First-principles data

* ZnHgCd2Te4 (C2, no. 5): DFT (PBE) (remark: doubtful: it includes the strain energy of another functional's geometry) enthalpy of mixing ΔH_mix from the I-42d end members ZnCdTe2 and HgCdTe2 2.647 meV/atom
* ZnHg3Cd4Te8 (C2, no. 5): PBEsol+D3(BJ) (remark: doubtful: it includes the strain energy of another functional's geometry) enthalpy of mixing ΔH_mix from the I-42d end members ZnCdTe2 and HgCdTe2 2.336 meV/atom